Compound; Space group; System; Functional; Remark; Substitutional energy [eV]
stannite copper cadmium germanium selenide; -; substitutional Ga impurity at the Ge site (Ga_Ge), site fraction 1/4; HSE06; doubtful: it includes the strain energy of another functional's geometry; -0.31
triclinic Cd2SSe; P-1, no. 2; substitutional Br impurity at the S site (Br_S) (site 1 of 2), site fraction 1/9; vdW-DF3-opt2; doubtful: it includes the strain energy of another functional's geometry; -0.76
orthorhombic gallium aluminum antimonide (Ga2AlSb3); Pmm2, no. 25; substitutional Sn impurity at the Ga site (Sn_Ga) (site 2 of 3), site fraction 1/8; PBEsol; doubtful; 0.75
IrSb; P63/mmc; Cu substituting for Ir, 1 in 24; r2SCAN+SOC; doubtful: it includes the strain energy of another functional's geometry; 0.08
hexagonal AuAg2 intermetallic; P-62m, no. 189; substitutional Li impurity at the Au site (Li_Au) (site 1 of 2), site fraction 1/9; r2SCAN-L; doubtful: it includes the strain energy of another functional's geometry; -0.49
Ge2BiSb3Te8; Cm; Pb substituting for Sb (site 2 of 3), 1 in 9; HSE06; doubtful: it includes the strain energy of another functional's geometry; -0.45
palmierite-type strontium orthovanadate; -; substitutional Ta impurity at the vanadium site (Ta_V), site fraction 1/4; LAK; doubtful: it includes the strain energy of another functional's geometry; -0.66
tantalum tungsten selenide (Ta4WSe10); -; substitutional Bi impurity at the Ta site (Bi_Ta) (site 4 of 4) in a sheet, site fraction 1/8; MACE-MPA-0 (machine-learned potential); -; 2.96
trigonal SrZnO2 (strontium zincate); P3121, no. 152; substitutional F impurity at the O site (F_O), site fraction 1/18; HSE06; -; 0.53
NiCN2; Cmcm; O substituting for N, 1 in 16; r2SCAN; doubtful; -0.45
rhombohedral YPt4GaAl2 intermetallic; R-3m, no. 166; substitutional Zn impurity at the Ga site (Zn_Ga), site fraction 1/4; r2SCAN+rVV10; doubtful: it includes the strain energy of another functional's geometry; 0.09
trigonal Hf4SnSe8Te2; P3m1, no. 156; substitutional Sb impurity at the Te site (Sb_Te) (site 1 of 2), site fraction 1/6; r2SCAN+D3(BJ); -; 1.59